With HISS, we obtain for YNbSi [No. 139] a DOS within ~0.2 eV of EF of 0.726 states/eV per atom.
With mBEEF, we obtain for a (100) slab of WMoCr [No. 129] (6.1 Å film) a DOS within ~0.2 eV of EF of 1.071 states/eV per atom.
Calculations on a (100) slab of Mg4RhNi [No. 97] (6.2 Å film) with TM (remark: doubtful) yield a DOS within ~0.2 eV of EF of 0.536 states/eV per atom.
Calculations on the (11-20) surface of CrWCN [P3m1] (7.0 Å film) with optB86b-vdW yield a DOS within ~0.2 eV of EF of 0.477 states/eV per atom.